amorphous multicomponent oxide with In, Ga and Zn cations in a mole ratio of 4:2:3, O atom (bonded to 2 In, 1 Ga and 1 Zn; 2.62 Å from the defect) at an O vacancy holding one H (charge -1; as H on metal; the missing O was bonded to 3 In and 1 Zn; nearest metals In at 2.2 Å, In at 2.2 Å, Zn at 2.3 Å, In at 2.3 Å and Ga at 3.2 Å) / LAK on r2SCAN geometries (remark: such values missed their lab check; a learned potential made the glass; it may ionize in a larger cell; metals trap two of the electrons, and in HSE06 such forms are almost never as stable as charge +1) / ¹⁷O quadrupolar coupling constant C_Q 1.56 MHz
amorphous In-Ga-Zn oxide (In:Ga:Zn = 3:1:1), O atom (bonded to 4 In; 2.84 Å from the defect) at interstitial H (charge -1; as H on metal; nearest metals Ga at 1.7 Å, In at 1.8 Å, Zn at 2.7 Å, In at 3.2 Å and In at 3.3 Å) / HSE06 on r2SCAN geometries (remark: such values missed their lab check; a learned potential made the glass; usually not the lowest form at this charge) / ¹⁷O quadrupolar coupling constant C_Q 1.83 MHz